Computed values

At the r2SCAN+rVV10 level, one V atom on suspended single-layer 1H-MoS₂ with two adjacent S2 double vacancies, each an empty column (at its landing site) shows a net atomic charge of V from Bader analysis of 0.85 e, a μ_V (Hirshfeld) of 0.82 μB, a net magnetic moment (spin) of 1 μB, a closest V–S distance of 2.39 Å and a closest V–Mo distance of 2.40 Å.